Calculated properties

Formula & Space group & System & Theory & Remark & Result \\
\hline
amorphous oxide of In and Ga in the atomic ratio 1:1 & - & O atom (bonded to 4 In at 2.07 to 2.21 Å), defect-free, quenched sample 7 & HSE06 on r2SCAN geometries & such values missed their lab check; a learned potential made the glass & C_Q (e²qQ/h) of ¹⁷O 1.90 MHz \\
intergranular diffusion of Mn along the Σ5 (210)[001] symmetrical tilt boundary in fcc Ir & - & - & RPBE & the same calculation in r2SCAN missed its lab check & segregation energy relative to the most stable site in bulk Ir (negative = favourable) -0.06 eV \\
amorphous InGaZnO4 with 6.9 OH groups/nm² & - & F atom (in a molecule with no bond to the surface; bonded to Xe; accepting an H bond from O; one of 2 alike) of intact adsorbed XeF2, coverage 0.86 per nm² & r2SCAN+rVV10 & one small patch, and a learned potential made the glass; the surface is metastable, as it has a lower form; at best metastable, as a reacted form is lower & r(F-Xe) 2.00 Å; acceptor···H separation in the H bond accepted from O–H 2.07 Å; height along the surface normal, measured from the adsorbate-free slab's topmost heavy atom 1.1 Å \\
pristine (-111) facet of m-ZrO2 & - & C atom (in C12H29N3Ta; bonded to 3 H and C; C-C 1.53 Å) of reacted Ta(NtBu)(NEt2)3 (split into C12H29N3Ta (on O and Zr) and C4H10N (on Zr)), coverage 0.56 per nm² & r2SCAN ΔSCF on r2SCAN+rVV10 geometries & its lab check passed, but had no case like this; other products may be lower & C 1s BE (vs. E_vac of the adsorbate-free surface, one-point calibration to experiment) 289.57 eV \\
BN & F-43m & Zn on B's site, net spin 2 μB at charge +1 and 1 μB at charge 0 & HISS & - & ΔQ (+1/0) 0.63 amu^½ Å; peak atomic displacement for the +1/0 charge-state pair 0.05 Å \\
adsorbate-free Rh(111) & - & band of the symmetric In-C stretch of CH3 bonded to In (one mode per cell) at the reacting site after the step InMe3 → InMe2* + Me*, 1.0 nm² cell & DFT (PBEsol) & such values missed their lab check in r2SCAN+rVV10; the product may have lower forms & wave number (harmonic) 441 cm⁻¹ \\
Si-C bond scission of SiF3-CH2Cl by water in aqueous solution (cluster model of an as-made or plasma-exposed low-k film) & - & 3 further explicit waters, in pure water, associative path & ωB97M-V/C-PCM//B3LYP-D4 & this method missed its lab check & overall free-energy barrier ΔG‡ (25 °C, largest climb from the reactants or any earlier minimum) 140.3 kJ/mol; decadic logarithm of the Eyring–Polanyi rate per bond in s⁻¹ at 25 °C in neat water -11.8 \\
reaction of HF with the zirconium silicate model compound Zr(OSiH3)2(OH)-OSiH3 to break the Zr–O bond under aqueous conditions & - & 3 further explicit waters, etchant at 1 mol/L, a path on which the metal first binds the new group & r2SCAN-D4/SMD//B3LYP-D4 & this method missed its lab check; the change with temperature is unreliable; the metal has fewer neighbors than in many solids, so may react far more easily than its film; the metal may hold too few waters; ωB97M-V's barriers on metals are below measured ones; forms with a further bridge, which can be much lower, were left out & per-bond log10 TST rate (rate in s⁻¹) for 1 M etchant at T = 80 °C 5.1 \\